Simulation summary

Y3NiAlS7 [P6_3] / HSE06 hybrid DFT / theoretical band gap: 2.87 eV
Co2Sc2O3Se2 [Immm] / r2SCAN meta-GGA / bulk elastic modulus: 116 GPa
MgZn3O4 [Pm-3m] / r2SCAN meta-GGA / shear modulus μ: 88 GPa / Young modulus: 229 GPa
HgCdSeS [R3m] / AFQMC on cohesion (against r²SCAN) / cohesive energy correction ΔE_coh from AFQMC: 0.07 eV per atom
CoAsS [Pmn2_1] / r2SCAN meta-GGA / decomposition energy for release of solid S: 1.03 eV per S atom / mass fraction released as S in the first step: 19.3 %
Ti2Be3Ga [R-3m] / r2SCAN meta-GGA / magnetic moment: 0.00 μB per atom
rock-salt ScSe [Fm-3m] / r2SCAN meta-GGA / mass density: 5.06 g/cm³ / energy above the convex hull of competing phases: 33 meV/atom / cohesion energy: 5.08 eV per atom / electronic density of states at the Fermi level N(EF): 0.60 per eV per atom
C1b MnNiSb, (111) surface / r2SCAN meta-GGA / surface energy: 1.38 J m-2